First-principles data

HSE06 ΔSCF on r²SCAN geometries gives the Na_i–B_Si center in silicon (Si) (charge 0, atom: Na with 1 B at 2.36 Å and 9 Si at 2.48 to 2.77 Å, part of the defect) (remark: such values missed their lab check, which had only other elements; one k-point can split like atoms by about 0.3 eV) a Na 1s binding energy minus that of interstitial sodium in charge state +1 of -0.63 eV.